DFT results

Q: What does r2SCAN give for rhombohedral Sr8AgN4 (space group R-3m)?
A: The density is 3.804 g/cm³, the mean distance to the nearest neighbour is 2.656 Å, the lattice constant a is 7.726 Å, the lattice constant c is 21.91 Å and the mean distance from the Ag site to its 6 nearest neighbours is 3.201 Å.

Task: estimate the r2SCAN result for InAl4NSb4 (space group R3m).
Answer: density 4.525 g/cm³, mean distance to the nearest neighbour 2.470 Å, lattice constant a 4.214 Å, lattice constant c 51.82 Å and mean distance from the Sb site to its 4 nearest neighbours 2.666 Å

Task: estimate the PBEsol result for Au<sub>5</sub>Ge (space group C2/m, monoclinic).
Answer: density 16.92 g/cm³, mean distance to the nearest neighbour 2.832 Å, lattice constant a 4.901 Å, lattice constant b 8.583 Å, lattice constant c 4.935 Å and β of the conventional cell 91.10 °

Task: estimate the r2SCAN result for Sn8GaN4 (space group I4/m).
Answer: density 6.712 g/cm³, mean distance to the nearest neighbour 2.242 Å, lattice constant a 12.51 Å, lattice constant c 3.403 Å and mean distance from the Sn site to its 3 nearest neighbours 2.538 Å

Task: estimate the r²SCAN+D3(BJ) result for NbV<sub>3</sub>Se<sub>6</sub>Te<sub>2</sub> (space group P3m1, trigonal).
Answer: density 6.086 g/cm³, mean distance to the nearest neighbour 2.556 Å, lattice constant a 3.435 Å, lattice constant c 26.02 Å and mean distance from the V site to its 6 nearest neighbours 2.566 Å

Task: estimate the PBEsol result for CoIn<sub>4</sub>Ni<sub>8</sub> (space group C2/m, monoclinic).
Answer: density 9.595 g/cm³, mean distance to the nearest neighbour 2.559 Å, lattice constant a 8.273 Å, lattice constant b 3.775 Å, lattice constant c 10.97 Å and β of the conventional cell 93.43 °

Task: estimate the r2SCAN result for V6C3O (space group R3).
Answer: density 5.860 g/cm³, mean distance to the nearest neighbour 1.984 Å, lattice constant a 5.002 Å, lattice constant c 14.04 Å and mean distance from the O site to its 6 nearest neighbours 2.047 Å

Q: What does PBEsol give for YAgGa (space group C2/m, monoclinic)?
A: The density is 7.240 g/cm³, the mean distance to the nearest neighbour is 2.724 Å, the lattice constant a is 10.37 Å, the lattice constant b is 4.476 Å, the lattice constant c is 7.086 Å and the β of the conventional cell is 132.0 °.

Q: What does r2SCAN give for Pd<sub>7</sub>AgCuSn<sub>3</sub> (space group Imm2, orthorhombic)?
A: The density is 10.96 g/cm³, the mean distance to the nearest neighbour is 2.759 Å, the lattice constant a is 4.105 Å, the lattice constant b is 4.137 Å, the lattice constant c is 22.70 Å and the mean distance from the Pd site to its first shell of neighbours is 2.947 Å.

Task: estimate the r2SCAN result for KRhS<sub>2</sub> (space group R3m, rhombohedral).
Answer: density 4.258 g/cm³, mean distance to the nearest neighbour 2.581 Å, lattice constant a 3.665 Å, lattice constant c 20.73 Å and mean distance from the K site to its 16 nearest neighbours 3.515 Å

Q: What does r2SCAN give for BaSnSb<sub>2</sub>O<sub>8</sub> (space group C2/m, monoclinic)?
A: The density is 5.263 g/cm³, the mean distance to the nearest neighbour is 1.962 Å, the lattice constant a is 8.428 Å, the lattice constant b is 5.864 Å, the lattice constant c is 8.034 Å and the β of the conventional cell is 94.10 °.

Q: What does r2SCAN give for Ti<sub>5</sub>Ir (space group C2/m, monoclinic)?
A: The density is 7.374 g/cm³, the mean distance to the nearest neighbour is 2.682 Å, the lattice constant a is 10.12 Å, the lattice constant b is 3.064 Å, the lattice constant c is 6.664 Å and the β of the conventional cell is 109.8 °.

Task: estimate the r2SCAN result for Li<sub>2</sub>BaNb<sub>2</sub>O<sub>7</sub> (space group I4/mmm, tetragonal).
Answer: density 5.198 g/cm³, mean distance to the nearest neighbour 2.043 Å, lattice constant a 4.002 Å, lattice constant c 17.92 Å and mean distance from the Ba site to its 12 nearest neighbours 2.836 Å

Task: estimate the r2SCAN result for BiGa<sub>2</sub>AlN<sub>4</sub> (space group I-4, tetragonal).
Answer: density 6.835 g/cm³, mean distance to the nearest neighbour 1.990 Å, lattice constant a 4.755 Å, lattice constant c 9.274 Å and mean distance from the Bi site to its 4 nearest neighbours 2.329 Å

Task: estimate the r2SCAN result for Ta6HgAu (space group P4/mmm).
Answer: density 16.95 g/cm³, mean distance to the nearest neighbour 2.848 Å, lattice constant a 3.387 Å, lattice constant c 25.33 Å and mean distance from the Hg site to its 14 nearest neighbours 3.115 Å

Q: What does r2SCAN give for NbRh6Ga (space group P4/mmm)?
A: The density is 11.43 g/cm³, the mean distance to the nearest neighbour is 2.707 Å, the lattice constant a is 5.448 Å, the lattice constant c is 3.817 Å and the mean distance from the Nb site to its 12 nearest neighbours is 2.722 Å.

Q: What does r2SCAN give for Ta<sub>4</sub>Os (space group I4/m, tetragonal)?
A: The density is 17.77 g/cm³, the mean distance to the nearest neighbour is 2.771 Å, the lattice constant a is 7.318 Å, the lattice constant c is 3.189 Å and the mean distance from the Os site to its 8 nearest neighbours is 2.771 Å.

Q: What does r2SCAN give for Cu<sub>3</sub>AgO<sub>4</sub> (space group P2, monoclinic)?
A: The density is 6.453 g/cm³, the mean distance to the nearest neighbour is 1.939 Å, the lattice constant a is 5.936 Å, the lattice constant b is 5.992 Å, the lattice constant c is 6.014 Å and the β of the conventional cell is 119.3 °.

Q: What does HSE06 give for Ca<sub>6</sub>SSe<sub>3</sub>Te<sub>2</sub> (space group C2/m, monoclinic)?
A: The density is 3.804 g/cm³, the mean distance to the nearest neighbour is 2.965 Å, the lattice constant a is 18.68 Å, the lattice constant b is 4.276 Å, the lattice constant c is 8.587 Å and the β of the conventional cell is 103.3 °.

Task: estimate the PBEsol result for In<sub>2</sub>AlSbAs<sub>2</sub> (space group Imm2, orthorhombic).
Answer: density 5.141 g/cm³, mean distance to the nearest neighbour 2.600 Å, lattice constant a 4.304 Å, lattice constant b 4.335 Å, lattice constant c 18.29 Å and mean distance from the Sb site to its 4 nearest neighbours 2.713 Å

Q: What does r2SCAN give for Hf<sub>3</sub>RuC<sub>2</sub>N<sub>2</sub> (space group R-3m, rhombohedral)?
A: The density is 12.57 g/cm³, the mean distance to the nearest neighbour is 2.211 Å, the lattice constant a is 3.267 Å, the lattice constant c is 29.52 Å and the mean distance from the Ru site to its 6 nearest neighbours is 2.176 Å.

Task: estimate the r2SCAN result for Pt<sub>4</sub>AsN<sub>7</sub> (space group R3, rhombohedral).
Answer: density 12.44 g/cm³, mean distance to the nearest neighbour 1.693 Å, lattice constant a 7.207 Å, lattice constant c 8.485 Å and mean distance from the Pt site to its 6 nearest neighbours 2.173 Å

Task: estimate the r2SCAN result for Mg<sub>6</sub>Pd<sub>8</sub>PbAs (space group P2/m, monoclinic).
Answer: density 8.210 g/cm³, mean distance to the nearest neighbour 2.692 Å, lattice constant a 7.854 Å, lattice constant b 4.467 Å, lattice constant c 7.874 Å and β of the conventional cell 110.5 °

Task: estimate the r2SCAN result for SbTeSe<sub>3</sub> (space group P2<sub>1</sub>/m, monoclinic) (under 6 GPa).
Answer: density 6.455 g/cm³, mean distance to the nearest neighbour 2.678 Å, shortest distance from Se to its first shell of neighbours 2.607 Å, longest distance from Se to its first shell of neighbours 3.412 Å and change in volume -18.70 %

Task: estimate the r2SCAN result for Sc3Pt2Ag (space group P4/mmm).
Answer: density 9.461 g/cm³, mean distance to the nearest neighbour 2.857 Å, lattice constant a 3.324 Å, lattice constant c 10.05 Å and mean distance from the Pt site to its 8 nearest neighbours 2.843 Å

Task: estimate the PBEsol result for MoPt3 (space group Pm-3m) (-0.75% biaxial strain in the (001) plane).
Answer: density 18.86 g/cm³, mean distance to the nearest neighbour 2.753 Å, shortest distance from Pt to its first shell of neighbours 2.753 Å, longest distance from Pt to its first shell of neighbours 2.775 Å and strain normal to the (001) plane 0.880 %

Task: estimate the r2SCAN result for A15 Cr<sub>3</sub>Si (+1% (001) biaxial strain).
Answer: density 6.737 g/cm³, mean distance to the nearest neighbour 2.308 Å, shortest distance from Cr to its first shell of neighbours 2.224 Å, longest distance from Cr to its first shell of neighbours 2.759 Å and strain normal to the (001) plane -0.563 %
In the lab, unstrained Cr3Si (A15, Pm-3n) shows a density of 6430 kg/m³.

Task: estimate the HSE06 result for SrCaNI (space group P-6m2, hexagonal) (P3m1 ordered phase, 0% dissimilar pairs).
Answer: density 4.488 g/cm³, mean distance to the nearest neighbour 2.770 Å, lattice constant a 3.900 Å and lattice constant c 30.18 Å

Q: What does PBEsol give for MoFe7 (space group P-6m2)?
A: The density is 9.549 g/cm³, the mean distance to the nearest neighbour is 2.408 Å, the lattice constant a is 4.979 Å, the lattice constant c is 3.943 Å and the mean distance from the Fe site to its 12 nearest neighbours is 2.462 Å.

Q: What does r2SCAN give for HgSb2 (space group P-3m1)?
A: The density is 8.229 g/cm³, the mean distance to the nearest neighbour is 3.029 Å, the lattice constant a is 4.261 Å, the lattice constant c is 5.700 Å and the mean distance from the Hg site to its 6 nearest neighbours is 3.195 Å.

Q: What does r2SCAN give for Mn<sub>2</sub>V<sub>2</sub>O<sub>7</sub> (space group C2/c, monoclinic)?
A: The density is 3.602 g/cm³, the mean distance to the nearest neighbour is 1.758 Å, the lattice constant a is 7.420 Å, the lattice constant b is 8.457 Å, the lattice constant c is 10.14 Å and the β of the conventional cell is 110.3 °.
As measured, Mn2V2O7 (thortveitite type, C2/m) has a density of 3.79 g/cm³ (pycnometry).

Q: What does r2SCAN give for Ta<sub>4</sub>Ir<sub>3</sub> (space group P6/mmm, hexagonal)?
A: The density is 18.69 g/cm³, the mean distance to the nearest neighbour is 2.640 Å, the lattice constant a is 5.202 Å, the lattice constant c is 4.930 Å and the mean distance from the Ir site to its 12 nearest neighbours is 2.789 Å.